DFT results

* hexagonal NiSb, under uniaxial strain of -2% in the [0001] direction: DFT (r2SCAN) lowest optical phonon at the zone centre (negative if imaginary) 128.2 cm⁻¹
* zinc blende CoN, under uniaxial strain of -3.6% in the [111] direction: PET-OMAD-S (machine-learned potential) lowest optical phonon at the zone centre (negative if imaginary) 617.0 cm⁻¹
* AlAsGaSb (P3m1): DFT (PBE) lowest optical phonon at the zone centre (negative if imaginary) 51.50 cm⁻¹
* AgPbAs (P42/mmc): SevenNet-l3i5 (machine-learned potential) lowest optical phonon at the zone centre (negative if imaginary) -54.23 cm⁻¹
* B₆Ba (Pm3̄m), (111)-plane biaxial strain: +3%, cell clamped out of plane: DFT (PBEsol) lowest optical phonon at the zone centre (negative if imaginary) 155.2 cm⁻¹
* Ag₂CoMnO₄ (I4̄m2): PET-OMat-S (machine-learned potential) lowest optical phonon at the zone centre (negative if imaginary) 69.68 cm⁻¹
* BaBrK₃Se₂ (P4/mmm): PET-OMat-S (machine-learned potential) lowest optical phonon at the zone centre (negative if imaginary) -29.31 cm⁻¹
* GaIn₂N₃ (Imm2): DFT (PBEsol) lowest optical phonon at the zone centre (negative if imaginary) 105.0 cm⁻¹
* Bi3FeAl2O9 (P4/mmm): PET-OMat-S (machine-learned potential) lowest optical phonon at the zone centre (negative if imaginary) -180.4 cm⁻¹
* H₂KLiS₂ (P4̄m2), at 16 GPa: DFT (PBEsol) lowest optical phonon at the zone centre (negative if imaginary) -493.2 cm⁻¹
* AsB (Fmm2): GFN1-xTB (tight binding) lowest optical phonon at the zone centre (negative if imaginary) -200.5 cm⁻¹
* C15 CaRh₂: DFT (PBE) lowest optical phonon at the zone centre (negative if imaginary) 90.04 cm⁻¹
* Cd₂CrFePt₂ (R3m): PET-OMat-S (machine-learned potential) (remark: not the ground state) lowest optical phonon at the zone centre (negative if imaginary) 34.22 cm⁻¹
* AlN₆Sc₃Y₂ (Cm): PET-OMAD-S (machine-learned potential) lowest optical phonon at the zone centre (negative if imaginary) 76.75 cm⁻¹
* CoNi₄Si₄Zr₃ (Pm): PET-OMat-S (machine-learned potential) lowest optical phonon at the zone centre (negative if imaginary) 81.70 cm⁻¹
* Al₂RbZn₂ (I4/mmm): DFT-LDA lowest optical phonon at the zone centre (negative if imaginary) 37.78 cm⁻¹